stepped Cu(100) surface with a single Ta adatom at a close-packed step | r²SCAN+rVV10 (remark: the adatom is metastable, as it's lower once it enters or rearranges the surface; functionals disagree on its spin) | shortest distance to an Cu atom at the bottom of the step: 2.47 Å | Bader net atomic charge at the bottom of the step: 0.79 e | absolute Hirshfeld spin magnetic moment at the base of the step: 1.16 Bohr magnetons